S6 Ta3 W1 in R3 was studied in GGA-PBEsol, where its mean atomic volume equals 17.1 Å³ per atom.